Calculated properties

We ran HISS on AlTiIrW (space group F4̄3m) (keeping the NbIrTiAl lattice) and found that its D(E) averaged from about 0.2 eV below to about 0.2 eV above EF is 0.356 states/eV per atom, its spin polarisation in the vicinity of the Fermi level is -81.12 % and its largest atomic spin magnetic moment is 1.554 μB.
We ran r2SCAN on Zn₄AuCu₃ (space group P4/mmm) (keeping the Pt₃AuZn₄ lattice) and found that its D(E) averaged from about 0.2 eV below to about 0.2 eV above EF is 0.263 states/eV per atom.
When D019 Ir₃Mo is calculated with HSE12 (remark: doubtful), the D(E) averaged from about 0.2 eV below to about 0.2 eV above EF is 0.396 states/eV per atom.
We ran r2SCAN+D3(BJ) on ZrV2S3Se3 (space group P3m1) and found that its D(E) averaged from about 0.2 eV below to about 0.2 eV above EF is 0.366 states/eV per atom, its spin polarisation in the vicinity of the Fermi level is 81.98 % and its largest atomic spin magnetic moment is 1.311 μB.
When ordered TaGe₀.₅Si₁.₅ (space group Cm) (keeping the W₂GeSi₃ lattice) is calculated with PBEsol, the D(E) averaged from about 0.2 eV below to about 0.2 eV above EF is 0.265 states/eV per atom, the Drude plasma energy ħω_p averaged over directions is 5.738 eV and the (ρλ)_avg over directions is 12.64 10⁻¹⁶ Ω m².
We ran PBEsol on VZrCSi (space group P3̄m1) (keeping the TiVCSi lattice) and found that its D(E) averaged from about 0.2 eV below to about 0.2 eV above EF is 0.384 states/eV per atom.
We ran LDA on IrPt (space group Pm-3m) and found that its D(E) averaged from about 0.2 eV below to about 0.2 eV above EF is 1.510 states/eV per atom and its mean magnitude of the group velocity on the Fermi surface is 3.448 10⁵ m/s.
When Mo2VSi6 (space group C222) (on the lattice of Ti2VSi6) is calculated with LDA, the D(E) averaged from about 0.2 eV below to about 0.2 eV above EF is 0.326 states/eV per atom.
We ran r2SCAN+rVV10 on Au₂HfMg (space group Fm3̄m) and found that its D(E) averaged from about 0.2 eV below to about 0.2 eV above EF is 0.460 states/eV per atom and its mean magnitude of the group velocity on the Fermi surface is 7.008 10⁵ m/s.
We ran PBEsol on MnCuLaGe₂ (space group I4̄m2) and found that its D(E) averaged from about 0.2 eV below to about 0.2 eV above EF is 0.525 states/eV per atom, its spin polarisation in the vicinity of the Fermi level is -26.19 % and its largest atomic spin magnetic moment is 3.036 μB.
We ran WC on Cu2In3 (space group P-3m1) (on the lattice of Ni2In3) and found that its D(E) averaged from about 0.2 eV below to about 0.2 eV above EF is 0.351 states/eV per atom.
We ran rVV10 on GeSbTe₃ (space group P2₁/m) (remark: doubtful) and found that its D(E) averaged from about 0.2 eV below to about 0.2 eV above EF is 0.651 states/eV per atom.
When Ni₃CoFe₂ (space group P2/m) (keeping the Fe₂CoPt₃ lattice) is calculated with HSE06 (remark: doubtful: the cell isn't fully relaxed), the D(E) averaged from about 0.2 eV below to about 0.2 eV above EF is 0.357 states/eV per atom, the spin polarisation in the vicinity of the Fermi level is -26.20 % and the largest atomic spin magnetic moment is 3.528 μB.
When Ag₃Au₂ (space group R3̄m) is calculated with MS0, the D(E) averaged from about 0.2 eV below to about 0.2 eV above EF is 0.262 states/eV per atom.
When AlNi (space group Imma) is calculated with r2SCAN (remark: doubtful: it relaxed to a cell whose proportions differ from the given one's by over 8%), the D(E) averaged from about 0.2 eV below to about 0.2 eV above EF is 0.229 states/eV per atom, the mean magnitude of the group velocity on the Fermi surface is 7.119 10⁵ m/s, the Drude plasma energy ħω_p averaged over directions is 5.444 eV and the (ρλ)_avg over directions is 13.06 10⁻¹⁶ Ω m².
We ran v2-sregTM on HfAl₂N (space group Immm) and found that its D(E) averaged from about 0.2 eV below to about 0.2 eV above EF is 0.238 states/eV per atom and its mean magnitude of the group velocity on the Fermi surface is 6.262 10⁵ m/s.
When TaZnGaMg (space group I-4m2) is calculated with PBEsol+SOC, the D(E) averaged from about 0.2 eV below to about 0.2 eV above EF is 0.762 states/eV per atom and the mean magnitude of the group velocity on the Fermi surface is 3.144 10⁵ m/s.
We ran r2SCAN on AlB₂ (space group P6/mmm) and found that its D(E) averaged from about 0.2 eV below to about 0.2 eV above EF is 0.115 states/eV per atom.
When PdWHf₂ (space group P4/mmm) (+3% axial strain in the [110] direction) is calculated with HSE06, the D(E) averaged from about 0.2 eV below to about 0.2 eV above EF is 0.557 states/eV per atom, the mean magnitude of the group velocity on the Fermi surface is 5.174 10⁵ m/s, the energy relative to the unstrained structure is 9.398 meV per atom and the axial stress under uniaxial loading (tensile positive) is 5.765 GPa.
When Sc₂O (space group P3̄m1) is calculated with rMS-RPBEl, the D(E) averaged from about 0.2 eV below to about 0.2 eV above EF is 0.956 states/eV per atom and the mean magnitude of the group velocity on the Fermi surface is 2.604 10⁵ m/s.
When ZnHf₂N (space group P6₃/mmc) is calculated with rev-vdW-DF2, the D(E) averaged from about 0.2 eV below to about 0.2 eV above EF is 0.383 states/eV per atom.
When Ti₃C₂N (space group P3̄m1) (+2.4% axial strain in the [11̄00] direction) is calculated with r2SCAN, the D(E) averaged from about 0.2 eV below to about 0.2 eV above EF is 0.225 states/eV per atom, the energy relative to the unstrained structure is 8.609 meV per atom and the axial stress under uniaxial loading (tensile positive) is 11.49 GPa.
When HgMn3STe3 (space group Amm2) (on the lattice of HgZn3STe3) is calculated with PBEsol, the D(E) averaged from about 0.2 eV below to about 0.2 eV above EF is 0.607 states/eV per atom, the spin polarisation in the vicinity of the Fermi level is -51.58 % and the largest atomic spin magnetic moment is 4.208 μB.
When PdRuP (space group F4̄3m) is calculated with r2SCAN, the D(E) averaged from about 0.2 eV below to about 0.2 eV above EF is 0.382 states/eV per atom, the mean magnitude of the group velocity on the Fermi surface is 7.427 10⁵ m/s, the G_VRH is 86.84 GPa, the Hill-averaged Young's modulus is 230.9 GPa, the single-crystal elastic constant C11 is 450.6 GPa and the single-crystal elastic constant C12 is 113.2 GPa.